DFT results

underdense amorphous InGaZnO₄ of density 5.24 g/cm³, O atom (bonded to 1 In, 1 Ga and 1 Zn; 2.72 Å from the defect) at interstitial H (charge +1; as a hydroxyl; nearest metals Ga at 2.4 Å, Zn at 2.4 Å, In at 3.1 Å, Ga at 3.3 Å and Ga at 3.3 Å) by LAK on r2SCAN geometries (remark: such values missed their lab check; a learned potential made the glass) → ¹⁷O C_Q 4.46 MHz